Simulation summary

amorphous InGaZnO₄ surface carrying 6.9 × 10¹⁴ OH/cm², band of the symmetric C-H stretch of CH2 bonded to C and Zn (one mode per cell) at the reacting site after the step O-H* + ZnEt2 → O-ZnEt* + C2H6, simulation cell of 1.2 nm² by DFT (PBEsol) (remark: one small patch, and a learned potential made the glass; the product may have lower forms) => average interatomic distance in the bonds that stretch 1.105 Å
bare rutile-phase TiO₂ (110) substrate, Mo atom (in F4Mo; bonded to 4 F, and to 2 O of the surface) of reacted MoF6 (split into F4MoO (with O from the slab, on O and Ti) and 2 × F (on Ti)), surface coverage 0.87 nm⁻² by HSE06 ΔSCF on r²SCAN+rVV10 geometries (remark: its lab check passed, but had no case like this; its calibration, in a metal, may not carry over; other products may be lower; less sure, as electrons probably drifted into a level that the hole pulls down; functionals disagree widely; less sure for a transition metal in a compound) => EB(Mo 3d5/2) (adsorbate-free surface E_vac = 0, calibrated to one experimental line) 239.96 eV